According to r²SCAN, a stack of amorphous HfO2 between Ti3AlC(001) electrodes (interface 1) (remark: one small model of the interface) has an areal number density of Al-Hf interface bonds (electrode to oxide) of 2.9 per nm², a mean Al–Hf bond distance between electrode and oxide of 2.94 Å, an areal number density of Al-O interface bonds (electrode to oxide) of 2.9 per nm², a mean Al–O bond distance between electrode and oxide of 1.88 Å, an areal number density of Ti-Hf interface bonds (electrode to oxide) of 0.7 per nm² and a mean Ti–Hf bond distance between electrode and oxide of 2.84 Å.